Computed values

| crystal | symmetry | theory | result |
|---|---|---|---|
| hexagonal Mn2Be3Si | P63/mmc | DFT-r2SCAN | max. atomic moment 2.32 Bohr magnetons; magnetisation μ0M 0.86 T; Fermi-level spin polarization magnitude 23 %; lowest energy among non-FM spin configurations, referenced to FM 48 meV per magnetic atom |
| rhombohedral Zn2Mn3O8 | R-3m | DFT-r2SCAN | max. atomic moment 2.48 Bohr magnetons; magnetisation μ0M 0.00 T; lowest energy among non-FM spin configurations, referenced to FM -1 meV per magnetic atom |
| rhombohedral TcTe2Cl12 | R-3m | r²SCAN+rVV10 | max. atomic moment 2.01 Bohr magnetons; magnetisation μ0M 0.00 T; lowest energy among non-FM spin configurations, referenced to FM -2 meV per magnetic atom |
| tetragonal LaFe2P2 | I4/mmm | DFT-r2SCAN | max. atomic moment 2.34 Bohr magnetons; magnetisation μ0M 0.00 T; Fermi-level spin polarization magnitude 0.0 %; lowest energy among non-FM spin configurations, referenced to FM -107 meV per magnetic atom |
| Ac2CoTiO6 | C2/m | r²SCAN+U | max. atomic moment 2.60 Bohr magnetons; magnetisation μ0M 0.00 T; lowest energy among non-FM spin configurations, referenced to FM -5 meV per magnetic atom |
| hexagonal Nb3Mn3Ge2Sb | P-62m | DFT-PBE | max. atomic moment 2.47 Bohr magnetons; magnetisation μ0M 0.16 T; Fermi-level spin polarization magnitude 5 %; lowest energy among non-FM spin configurations, referenced to FM -91 meV per magnetic atom |
| monoclinic CaCo4O5 | C2/c | r²SCAN+U | max. atomic moment 2.46 Bohr magnetons; magnetisation μ0M 0.00 T; lowest energy among non-FM spin configurations, referenced to FM -43.6 meV per magnetic atom |
| tetragonal Li4FeO5 | I4/m | r²SCAN+U | max. atomic moment 3.01 Bohr magnetons; magnetisation μ0M 0.28 T |